Relaxed structures from a DFT study of the aqueous equilibrium [Hg(C3H3O4)(OH)(H2O)2] ⇌ [Hg(C3H2O4)(OH)(H2O)2]⁻ + H⁺; ligand, in any protonation state: malonate

They can include metastable forms and fragments. Learned potentials proposed many of the starting structures.

A dissolved species (3 C, 5 H, 1 Hg and 6 O atoms, charge -1, singlet), relaxed in B3LYP-D4 in a continuum of water:
15
pbc="F F F"
Hg 2.249 -0.811 0.356
O -3.6 0.75 0.341
C -2.364 0.586 0.195
O -1.475 1.429 0.509
C -1.926 -0.765 -0.42
C -0.433 -0.834 -0.621
O 0.232 -1.219 0.438
O 0.11 -0.498 -1.676
H -2.438 -0.885 -1.385
H -2.264 -1.565 0.256
O 4.218 -0.432 0.389
O 1.236 1.707 0.762
H 4.673 -1.274 0.223
H 0.265 1.564 0.624
H 1.517 2.248 0.01

A dissolved species (3 C, 3 H, 1 Hg and 5 O atoms, charge -1, singlet), relaxed in B3LYP-D4 in a continuum of water:
12
pbc="F F F"
Hg 1.66 -0.214 0.943
O 1.302 -0.067 -1.09
C 0.119 -0.052 -1.65
O 0.014 0.133 -2.864
C -1.115 -0.274 -0.789
C -1.384 0.871 0.213
O -0.501 1.094 1.098
O -2.461 1.5 0.104
H -1.98 -0.4 -1.448
H -0.97 -1.197 -0.205
O 2.263 -0.415 2.851
H 3.053 -0.979 2.838

A dissolved species (3 C, 5 H, 1 Hg and 6 O atoms, charge -1, singlet), relaxed in B3LYP-D4 in a continuum of water:
15
pbc="F F F"
Hg -0.56 1.049 -2.597
O 0.128 -2.386 1.461
C 0.406 -1.477 2.373
O 0.592 -1.786 3.544
C 0.495 -0.033 1.909
C 0.18 0.279 0.442
O 0.203 1.475 0.084
O -0.082 -0.698 -0.336
H 1.518 0.319 2.123
H -0.165 0.572 2.551
O -2.486 1.249 -2.025
O 1.366 0.842 -3.162
H -0.001 -1.872 0.566
H -3.007 1.45 -2.818
H 1.413 1.017 -4.115

A dissolved species (3 C, 5 H, 1 Hg and 6 O atoms, charge -1, singlet), relaxed in B3LYP-D4 in a continuum of water:
15
pbc="F F F"
Hg 1.397 -1.94 -0.256
O 0.689 -0.448 0.976
C -0.612 -0.311 0.947
O -1.369 -1.146 0.445
C -1.108 0.993 1.519
C -1.069 2.135 0.474
O -1.516 3.244 0.854
O -0.601 1.892 -0.675
H -2.145 0.878 1.864
H -0.489 1.303 2.373
O 2.188 -3.351 -1.442
O 0.6 -0.096 -2.13
H 1.384 0.322 -2.516
H 2.465 -4.082 -0.865
H 0.186 0.606 -1.568

A dissolved species with 12 outer waters (3 C, 29 H, 1 Hg and 18 O atoms, charge -1, singlet), relaxed in B3LYP-D4 in a continuum of water:
51
pbc="F F F"
Hg 1.602 -2.185 -0.752
O -3.479 -0.256 -3.31
C -2.422 -0.659 -2.774
O -1.817 -0.056 -1.831
C -1.843 -1.997 -3.268
C -0.39 -2.156 -2.87
O -0.218 -2.596 -1.654
O 0.53 -1.831 -3.623
H -1.95 -2.052 -4.359
H -2.454 -2.793 -2.814
O 3.399 -1.913 0.158
O 0.781 0.373 -1.221
H 3.324 -2.45 0.979
H -0.159 0.198 -1.475
H 1.204 0.718 -2.021
O -4.703 2.049 -2.431
H -5.373 1.785 -1.783
H -4.275 1.201 -2.715
O -1.991 0.801 2.569
H -1.786 1.621 2.061
H -1.109 0.527 2.905
O 1.512 1.712 1.015
H 1.175 1.257 0.204
H 2.471 1.474 1.013
O 0.683 0.103 3.013
H 1.272 0.191 3.776
H 1.025 0.734 2.321
O -1.133 3.021 1.114
H -0.192 2.765 1.064
H -1.499 2.895 0.198
O 0.243 -2.211 1.589
H -0.659 -1.997 1.243
H 0.478 -1.415 2.122
O 4.045 0.645 0.8
H 4.588 0.593 1.6
H 3.807 -0.298 0.588
O -2.184 -1.256 0.714
H -2.032 -0.859 -0.169
H -2.189 -0.491 1.339
O -2.129 2.6 -1.377
H -3.078 2.701 -1.601
H -1.989 1.634 -1.547
O 2.618 -3.546 2.347
H 2.812 -3.237 3.245
H 1.701 -3.247 2.173
O 5.403 -2.815 -1.441
H 6.229 -2.568 -1
H 4.688 -2.492 -0.835
O -1.454 5.599 2.041
H -1.746 5.507 2.96
H -1.341 4.672 1.721

A dissolved species with 12 outer waters (3 C, 29 H, 1 Hg and 18 O atoms, charge -1, singlet), relaxed in B3LYP-D4 in a continuum of water:
51
pbc="F F F"
Hg 0.46 1.113 -1.697
O -0.35 -3.466 1.707
C 0.033 -2.644 2.661
O -0.355 -2.793 3.815
C 1 -1.546 2.27
C 1.119 -1.218 0.782
O 1.625 -0.119 0.461
O 0.722 -2.098 -0.048
H 1.999 -1.88 2.604
H 0.773 -0.64 2.844
O -1.347 0.907 -0.826
O 2.269 1.441 -2.513
H 0.04 -3.094 0.817
H -2.011 0.696 -1.525
H 2.225 2.341 -2.912
O -3.101 0.233 -2.867
H -2.427 -0.25 -3.412
H -3.718 -0.451 -2.567
O 1.01 2.148 1.962
H 1.275 1.342 1.462
H 0.385 1.816 2.646
O -0.093 -0.645 5.532
H -0.165 -1.46 4.98
H -0.701 -0.786 6.274
O 0 4.86 -1.603
H -0.343 4.287 -0.867
H -0.793 5.198 -2.048
O -0.929 1.199 3.703
H -1.5 1.859 4.124
H -0.656 0.576 4.425
O -0.981 3.327 0.431
H -0.231 2.986 0.978
H -1.307 2.512 -0.02
O -1.118 -0.939 -4.304
H -0.425 -1.352 -3.721
H -1.398 -1.645 -4.904
O 3.121 -0.77 -3.695
H 3.071 -0.687 -4.659
H 2.837 0.119 -3.338
O 1.887 4.045 -3.429
H 2.647 4.63 -3.29
H 1.216 4.335 -2.761
O 0.831 -2.052 -2.802
H 0.825 -1.998 -1.818
H 1.679 -1.643 -3.096
O -1.377 -6.094 2.256
H -1.035 -5.203 2.044
H -1.274 -6.595 1.433
O -2.034 -0.289 1.544
H -1.729 0.131 0.705
H -1.654 0.255 2.264

A dissolved species with 12 outer waters (3 C, 31 H, 1 Hg and 19 O atoms, charge -1, singlet), relaxed in B3LYP-D4 in a continuum of water:
54
pbc="F F F"
Hg 1.414 -1.438 -1.247
O -3.646 1.741 0.505
C -2.536 1.207 0.222
O -1.474 1.372 0.877
C -2.523 0.272 -0.997
C -1.126 -0.061 -1.47
O -0.555 -1.034 -0.806
O -0.577 0.547 -2.387
H -3.085 0.743 -1.813
H -3.051 -0.647 -0.701
O 3.353 -1.856 -1.609
O 1.133 2.031 0.247
H 3.89 -1.06 -1.364
H 0.221 1.695 0.399
H 1.129 2.923 0.666
O 2.19 -1.982 2.051
H 2.68 -2.622 1.491
H 2.525 -1.092 1.793
O -1.035 -4.392 0.836
H -0.894 -3.53 1.307
H -0.878 -5.077 1.504
O -5.814 1.483 -1.083
H -6.402 2.21 -0.826
H -5.021 1.571 -0.491
O -3.946 4.003 2.004
H -3.845 3.185 1.453
H -4.056 4.723 1.365
O 0.874 4.488 1.547
H 0.068 4.176 2.037
H 1.545 4.632 2.232
O -0.543 -1.924 1.876
H -0.712 -1.461 1.032
H 0.445 -1.946 1.942
O 3.666 -2.647 -4.192
H 3.578 -2.358 -3.248
H 4.363 -3.32 -4.179
O 4.773 0.338 -0.758
H 4.236 0.462 0.064
H 5.655 0.083 -0.45
O 3.511 -3.754 0.298
H 4.365 -4.189 0.439
H 3.647 -3.086 -0.425
O -1.305 3.371 2.731
H -2.176 3.807 2.605
H -1.368 2.599 2.114
O 1.014 -4.115 -1.001
H 1.846 -4.25 -0.506
H 0.294 -4.258 -0.34
O 3.059 0.56 1.356
H 2.311 1.11 0.982
H 3.367 1.039 2.14
O -4.973 1.673 -3.708
H -5.261 1.641 -2.764
H -4.354 2.415 -3.751
